Computed values

[DFT-HSE06] thortveitite-type Mg2As2O7 [C2/m]: calculated direct gap Eg^dir = 5.52 eV, calculated SOC-corrected band gap = 5.52 eV